Computed values

[BEEF-vdW on rev-vdW-DF2 geometries] unpassivated (110) face of rutile-structured TiO2, ordered monolayer of the carboxylic acid C8H8O2 (R-COOH → RCOO* + H*, R = benzyl, H* on a surface anion) (remark: not checked against measurements; sensitive to the slab's thickness; a small difference, which magnifies errors; at one density or more, not every molecule is bonded to the surface; at one density or more, protons moved, so the layer isn't quite the equation's product): reaction energy per added molecule (on going from 3.49 to 5.23 per nm², negative if favourable) = 0.2 eV